DFT results

Crystal	Symmetry	Case	Theory	Remark	Result
gas-phase reaction RuO4 + Si(NH2)4 → RuO3(NHSi(NH2)3)(OH)	-	second reactant: a molecular model of an amino group; surface modeled: silicon nitride	r2SCAN-D4//ωB97X-D3(BJ)	not checked against measurements; spin-contaminated; part of the path wasn't followed, so the barrier may be higher	singlet TS enthalpy relative to isolated reactants (T = 298 K) 102.3 kJ/mol
molybdenum	Im-3m	interstitial nitrogen at an edge dislocation with Burgers vector along ⟨100⟩, b = ⟨100⟩, ξ ∥ ⟨011⟩, (011) glide plane, defect repeated periodically every 8.9 Å along the line	GGA-PBEsol	-	shortest interatomic distance to N at the core 2.07 Å; Löwdin atomic charge of N at the dislocation core -0.67 e; distance from the dislocation core center to the most stable site 3.2 Å; excess Voronoi volume of its most stable site in the clean dislocation core 14.4 %
hexagonal boron nitride	-	(H_{i}–Vac_{N}) defect complex, at the measured lattice, charge -1, spin 1/2, about Cs symmetry, nucleus: B with 3 N at 1.42 to 1.43 Å, 2.39 Å from the atom with the most spin	r2SCAN on HSE06 geometries	-	¹¹B quadrupolar coupling constant CQ 3.63 MHz; spin density integrated over the atom's Voronoi cell 0.051 electrons
C1 Pb1 Sc3	Pm-3m	r2SCAN lattice parameters and atomic positions	PBEsol + Boltzmann transport with a constant relaxation time	the same calculation in r2SCAN missed its lab check on Hall coefficients for a constant mean free path	ordinary Hall coefficient R0 in the weak-field limit at 295 K (negative for electron-like carriers) -4.50 ×10⁻¹⁰ m³/C
gaseous RuOF3⁻	-	singlet, anion of: trifluorooxoruthenium	ωB97X-D3(BJ)	a ground state's spin is unsure	zero-point vibrational energy 0.226 eV; lowest harmonic vibrational frequency 104 1/cm; highest ν_harm 1006 1/cm
α-quartz SiO2	P3221	Al on Si's site next to F on O's site, charge -1, spin 1/2, about C1 symmetry, nucleus: O with 1 Si at 1.58 Å and 1 Al at 1.73 Å, 3.31 Å from the atom with the most spin	HSE06 hybrid DFT	this charge is never the stable one	p-orbital spin population in the atom's PAW sphere 0.012 electrons
interstitial F in amorphous InGaZnO4 (cooled at 270 K/ps)	-	charge -1, as a fluoride ion, with F bonded to Ga at 2.05 Å, Ga at 2.07 Å, Zn at 2.12 Å	r2SCAN meta-GGA	a learned potential made the glass	largest harmonic vibrational wavenumber with only the defect atoms free to move 382 1/cm; Bader effective charge of that F -0.80 e
diamond cubic elemental silicon	Fd-3m	point defect N_{i}, N↑ − N↓ equivalent to 1 μB at q = 0 and 0 μB at q = -1, higher-lying local minimum at q = -1	HISS	such values missed their lab check	lattice relaxation energy in charge state 0, starting from the relaxed structure of charge state -1 0.29 eV; SHR in charge state 0, from the geometry of charge state -1 14; ħω_eff, charge state q = 0, along the 0/-1 configuration coordinate 21 meV; lattice relaxation energy in charge state -1, starting from the relaxed structure of charge state 0 0.16 eV; SHR in charge state -1, from the geometry of charge state 0 9.6; ħω_eff, charge state q = -1, along the 0/-1 configuration coordinate 17 meV
amorphous In-Ga-Zn oxide (In:Ga:Zn = 2:1:2)	-	O atom (bonded to 1 In and 2 Zn; 3.56 Å from the defect) at an O vacancy (charge 0; the missing O was bonded to 2 In and 2 Zn; nearest metals In at 2.0 Å, In at 2.2 Å, Zn at 2.6 Å, Zn at 3.1 Å and In at 3.7 Å)	r2SCAN meta-GGA	not checked against measurements; a learned potential made the glass; it may ionize in a larger cell; with the core hole its sign may differ	initial-state O 1s core-level shift (CLS) from the mean O binding energy in the defect-free film -0.03 eV; initial-state O 1s core-level shift (CLS) from the same atom's binding energy in the pristine structure 0.08 eV
neutral As atom interacting with a neutral Mo atom in vacuum	-	lowest electronic state found, classical scattering, repulsive part of the potential, Mo projectile on a stationary As target, lab-frame energy	scalar-relativistic r2SCAN	not checked against measurements	nuclear stopping cross section at 228 eV 506 eV Å²; nuclear stopping cross section at 684 eV 943 eV Å²; nuclear stopping cross section at 2281 eV 1680 eV Å²; nuclear stopping cross section at 6842 eV 2710 eV Å²
neutral Al atom interacting with a neutral Sn atom in vacuum	-	lowest-energy state found, classical scattering from the repulsive branch, as a function of c.m. collision energy	scalar-relativistic PBE0	not checked against measurements; the basis may hold a barely bound electron too tightly	momentum-transport cross section for collisions at 3000 eV 0.557 Å²
SiO2 glass with six Si atoms per OH group (represented by Si36O75H6)	-	one HCl molecule, bottleneck of one cell, ring = 10 Si + 10 O, d(bottleneck center–nearest atom) = 0.68 Å in the unperturbed host, guest–host d_min = 1.56 Å for H···O	transition-state theory on r2SCAN+rVV10	not checked against measurements; the glass is a bond-switching model; may hold only below about 10^5 Pa; the top is approximate, as no saddle converged; uncertain by an order of magnitude or more; a real film may be far more permeable	log₁₀ gas permeability in mol·m/(m²·s·Pa), that cell, dilute limit, 25 °C -44.2
Lu-substituted wurtzite GaN (16.7% cation-site substitution)	-	(0001) film with εxx = εyy = 0% in the film plane, one Ga40Lu8N48 SQS supercell, all dipoles reversed together via the layered hexagonal structure	GGA-PBEsol	the same calculation in r2SCAN+rVV10 missed its lab check; real films switch at far lower fields	intrinsic switching field from the maximum slope of the energy path, forward 34.7 MV/cm; intrinsic coercive field from the maximum slope of the switching path, backward 35.1 MV/cm
initially bare AlN(10-10), after adsorbing 4.3 Cl per nm²	-	0.93 nm² cell	r2SCAN+rVV10	a rebuilt layer, which a real surface needn't reach; from a provisional projection	average ICOHP of the Cl-Al bonds for added Cl coordinated to 1 Al -7.45 eV; average Cl–Al ICOBI of added Cl atoms coordinated to 1 Al 0.87
aqueous-phase [Ga(HS)(H2O)5]2+	-	octahedral, singlet; ligand, in any protonation state: sulfide	B3LYP-D4/C-PCM with 12 explicit outer waters	-	mean bond length from Ga to HS 2.343 Å; mean Ga–O(H2O) bond length 2.033 Å; number of H-bonds donated by the solute to the outer waters 9; nHB accepted from outer-shell waters 1
bare rutile SnO2(110)	-	ordered monolayer of the thiol C12H26S (R-SH → RS* + H*, R = dodecyl, H* on a surface anion), coverage 4.66 molecules nm⁻², 2 per surface cell	rev-vdW-DF2	this kind of calculation missed its lab check; sensitive to the slab's thickness; the slab's gap closes, so charge may pass between its sides	height of the monolayer's topmost atom above that of the uncoated surface, excluding hydrogen atoms 13.6 Å